Calculated properties

amorphous indium gallium zinc oxide with an atomic ratio of In:Ga:Zn = 4:1:1, O atom (bonded to 2 In, 1 Ga and 1 Zn; 3.44 Å from the defect) at interstitial H (charge -1; as H on metal; nearest metals In at 1.8 Å, Zn at 2.0 Å, In at 2.6 Å, Ga at 3.0 Å and Ga at 3.2 Å)
functional: HSE06 on r2SCAN geometries
remark: such values missed their lab check; a learned potential made the glass; usually not the lowest form at this charge
C_Q(¹⁷O): 3.76 MHz

amorphous Ga-Zn oxide (Ga:Zn = 2:1), O atom (bonded to 3 Ga; 2.60 Å from the defect) at interstitial H (charge -1; as H on metal; nearest metals Ga at 1.6 Å, Ga at 2.5 Å, Zn at 2.6 Å, Ga at 2.9 Å and Ga at 3.1 Å)
functional: HSE06 on r2SCAN geometries
remark: such values missed their lab check; a learned potential made the glass; usually not the lowest form at this charge
C_Q(¹⁷O): 4.73 MHz

amorphous indium gallium zinc oxide with an atomic ratio of In:Ga:Zn = 10:1:1, O atom (bonded to 1 In, 1 Ga and 1 Zn; to 2 In, 1 Ga and 1 Zn without the defect; 2.29 Å from the defect) at an O vacancy with one H 3.3 Å away (charge -1; as H on metal; the missing O was bonded to 2 Ga and 1 Zn; the metals nearest to the vacant site are Ga at 1.6 Å, In at 2.0 Å, Ga at 2.2 Å, Zn at 3.3 Å and In at 3.7 Å)
functional: HSE06 on r2SCAN geometries
remark: such values missed their lab check; a learned potential made the glass; it may ionize in a larger cell; metals trap two of the electrons, and in HSE06 such forms are almost never as stable as charge +1; includes a lasting rearrangement of the glass
C_Q(¹⁷O): -6.10 MHz

amorphous In-Ga-Zn oxide (In:Ga:Zn = 3:1:1), O atom (bonded to 2 In and 1 Ga at 1.94 to 2.09 Å), defect-free, quenched sample 8
functional: HSE06 on r2SCAN geometries
remark: such values missed their lab check; a learned potential made the glass
C_Q(¹⁷O): 4.02 MHz

amorphous indium gallium zinc oxide with an atomic ratio of In:Ga:Zn = 1:4:1, O atom (bonded to 1 In, 2 Ga and 1 Zn; 3.51 Å from the defect) at interstitial H (charge +1; as a hydroxyl; nearest metals Ga at 2.2 Å, Zn at 2.4 Å, Ga at 2.7 Å, In at 2.8 Å and In at 2.9 Å)
functional: r2SCAN meta-GGA
remark: such values missed their lab check; a learned potential made the glass; the sign means little, as η is near 1
C_Q(¹⁷O): 1.58 MHz
EFG asymmetry parameter η: 1

amorphous In-Ga oxide (In:Ga = 2:1), O atom (bonded to 3 In; 2.71 Å from the defect) at an O vacancy (charge +2; the missing O was bonded to 3 In; nearest metals In at 2.2 Å, In at 2.3 Å, In at 2.5 Å, In at 3.4 Å and In at 3.4 Å)
functional: LAK on r2SCAN geometries
remark: such values missed their lab check; a learned potential made the glass
C_Q(¹⁷O): 6.18 MHz

amorphous indium-zinc oxide (5:1 In:Zn), O atom (bonded to 3 In at 2.02 to 2.07 Å), no defects, quench #3
functional: r2SCAN meta-GGA
remark: such values missed their lab check; a learned potential made the glass
C_Q(¹⁷O): 4.70 MHz
EFG asymmetry parameter η: 0.37

a-InGaZnO4 at a low density of 4.75 g/cm³, O atom (bonded to 3 In; 2.54 Å from the defect) at an O vacancy (charge 0; the missing O was bonded to 2 In and 1 Ga; nearest metals Ga at 1.4 Å, In at 2.0 Å, In at 2.0 Å, Ga at 3.1 Å and Zn at 3.1 Å)
functional: r2SCAN meta-GGA
remark: such values missed their lab check; a learned potential made the glass
C_Q(¹⁷O): 5.25 MHz
EFG asymmetry parameter η: 0.45

amorphous indium-zinc oxide (1:1 In:Zn), O atom (bonded to 1 In and 2 Zn at 1.87 to 2.03 Å), no defects, quench #5
functional: HSE06 on r2SCAN geometries
remark: such values missed their lab check; a learned potential made the glass
C_Q(¹⁷O): 4.75 MHz

amorphous Ga-Zn oxide (Ga:Zn = 5:1), O atom (bonded to 3 Ga; 2.54 Å from the defect) at an O vacancy (charge +2; the missing O was bonded to 2 Ga and 1 Zn; nearest metals Ga at 2.1 Å, Ga at 2.5 Å, Zn at 2.6 Å, Ga at 2.9 Å and Ga at 3.3 Å)
functional: HSE06 on r2SCAN geometries
remark: such values missed their lab check; a learned potential made the glass; includes a lasting rearrangement of the glass
C_Q(¹⁷O): 6.08 MHz

a-Ga2O3, O atom (bonded to 3 Ga; 3.25 Å from the defect) at an O vacancy with one H 2.3 Å away (charge -1; as H on metal; the missing O was bonded to 3 Ga; the metals nearest to the vacant site are Ga at 1.0 Å, Ga at 1.7 Å, Ga at 3.0 Å, Ga at 3.5 Å and Ga at 3.6 Å)
functional: HSE06 on r2SCAN geometries
remark: such values missed their lab check; a learned potential made the glass; metals trap two of the electrons; includes a lasting rearrangement of the glass
C_Q(¹⁷O): 5.18 MHz

amorphous gallium-zinc oxide (1:2 Ga:Zn), O atom (bonded to 1 Ga and 3 Zn; 3.42 Å from the defect) at an O vacancy with one H 4.0 Å away (charge -1; as H on metal; the missing O was bonded to 1 Ga and 2 Zn; the metals nearest to the vacant site are Zn at 1.4 Å, Zn at 1.7 Å, Ga at 2.1 Å, Ga at 3.1 Å and Zn at 3.2 Å)
functional: HSE06 on r2SCAN geometries
remark: such values missed their lab check; a learned potential made the glass; metals trap two of the electrons, and in HSE06 such forms are almost never as stable as charge +1
C_Q(¹⁷O): -4.02 MHz